First-principles data

Calculations on the (100) face of ZrAg2 in I4/mmm, No. 139 (t_film = 5.3 Å) with GGA-PBEsol yield a work function φ of 4.12 eV.
Calculations on the (100) face of MnFe2Pt in I4/mmm, No. 139 (t_film = 5.4 Å) with HSE (remark: not the ground state) yield a work function φ of 4.22 eV.
With r²SCAN, we obtain for the (110) face of ScZrZn2 in Fm-3m, No. 225 (t_film = 11.6 Å) a work function φ of 3.99 eV.
Calculations on the (100) face of BaCuGe3 in I4mm, No. 107 (t_film = 6.8 Å) with HSE yield a work function φ of 3.70 eV.
With v2-sregTM, we obtain for a (10-10) film of RhIn2 (about 13 Å thick, with Ga for the outermost In) a work function φ of 4.48 eV.
With HSE, we obtain for the (110) face of Zr3GaN in Cmcm, No. 63 (t_film = 12.9 Å) a work function φ of 3.28 eV.
Calculations on the (110) face of Mg3La4Y in P4/mmm, No. 123 (t_film = 10.9 Å) with HSE yield a work function φ of 2.92 eV.
With SG4, we obtain for the (110) face of Mg2NbPd3 in P4/mmm, No. 123 (t_film = 6.2 Å) a work function φ of 4.03 eV.
With HSE, we obtain for the (001) face of Ca2Ir2Al3 in C2/m, No. 12 (t_film = 12.8 Å) a work function φ of 3.65 eV.
With PBEsol+D3, we obtain for the (001) face of Au4Ag3In2 in C2/m, No. 12 (t_film = 8.4 Å) a work function φ of 4.47 eV.
Calculations on the (11-20) face of BaZn2Al in R3m, No. 160 (t_film = 8.7 Å) with r²SCAN yield a work function φ of 2.77 eV.
With vdW-DF-cx, we obtain for the (010) face of FeCoPt2 in Cm, No. 8 (t_film = 4.0 Å) a work function φ of 4.69 eV.
Calculations on the (010) surface of La2C2O in C2/c (4.3 Å film) with r²SCAN yield a work function φ of 1.68 eV.
With r²SCAN, we obtain for the (110) face of ordered InP0.5Sb0.5 in Amm2, No. 38 (t_film = 9.1 Å) a work function φ of 4.54 eV.
Calculations on the (110) face of ScAgCuIn in F-43m, No. 216 (t_film = 11.5 Å) with r²SCAN yield a work function φ of 4.18 eV.
With TM, we obtain for the (110) face of Ti2WNi in P4/mmm, No. 123 (t_film = 8.8 Å) a work function φ of 4.52 eV.